Within PBE0-D3(BJ), gaseous GeCl4(C2H4) is found to have a molecular dipole of 0.29 D, a HOMO level of -7.93 eV, a theoretical HOMO-LUMO energy gap of 5.46 eV, a zero-point vibrational energy (ZPVE) of 151.5 kJ/mol, a standard molar entropy S°_m(298 K) of 467 J/(mol K) and a harmonic frequency of the mode with the highest IR intensity of 454 cm^-1.
Within ωB97M-V without VV10//ωB97X-D3(BJ), gaseous Ta(NMe2) (name: (dimethylamido)tantalum) is found to have a μ_tot of 1.40 D.
Within scalar-relativistic r2SCAN, an isolated pair of neutral Mn and Sr atoms (lowest electronic state found, positive if the Sr end is positive) is found to have a dipole at 1.2 Å internuclear separation of -0.22 D, a dipole at 1.3 Å internuclear separation of 0.10 D, a dipole at 1.4 Å internuclear separation of 0.57 D, a dipole at 1.5 Å internuclear separation of 1.17 D, a dipole at 1.6 Å internuclear separation of 4.60 D and a dipole at 1.8 Å internuclear separation of 4.81 D.
gaseous Zr(NMe2)3(SH) was studied in PBE0-D3(BJ), where its molecular dipole equals 3.22 D, its HOMO level equals -6.22 eV, its theoretical HOMO-LUMO energy gap equals 5.81 eV, its zero-point vibrational energy (ZPVE) equals 663.2 kJ/mol, its standard molar entropy S°_m(298 K) equals 581 J/(mol K) and its harmonic frequency of the mode with the highest IR intensity equals 2977 cm^-1.
Within scalar-relativistic r2SCAN, an isolated Ge⁰–Lu⁰ atom pair (lowest state found, a positive value means Lu is the positive end of the dipole) is found to have a dipole at 2.4 Å internuclear separation of 2.54 D.
an isolated pair of neutral Nb and Pt atoms (lowest electronic state found, positive if the Pt end is positive) was studied in scalar-relativistic r2SCAN, where its dipole at 0.8 Å internuclear separation equals -2.12 D, its dipole at 0.9 Å internuclear separation equals -1.83 D, its dipole at 1 Å internuclear separation equals -4.62 D, its dipole at 1.1 Å internuclear separation equals -4.86 D, its dipole at 1.2 Å internuclear separation equals -5.02 D and its dipole at 1.3 Å internuclear separation equals 0.28 D.
gaseous Hf(CH2Ph)(NMe2)3 was studied in PBE0-D3(BJ), where its molecular dipole equals 2.14 D, its HOMO level equals -5.60 eV, its theoretical HOMO-LUMO energy gap equals 5.27 eV, its zero-point vibrational energy (ZPVE) equals 949.1 kJ/mol, its standard molar entropy S°_m(298 K) equals 655 J/(mol K) and its harmonic frequency of the mode with the highest IR intensity equals 2974 cm^-1.
Within PBE0-D3(BJ), gaseous Cu(acac) (acac: acetylacetonato) is found to have a molecular dipole of 0.89 D, a HOMO level of -5.90 eV, a theoretical HOMO-LUMO energy gap of 4.65 eV, a zero-point vibrational energy (ZPVE) of 295.5 kJ/mol, a standard molar entropy S°_m(298 K) of 389 J/(mol K) and a harmonic frequency of the mode with the highest IR intensity of 1438 cm^-1.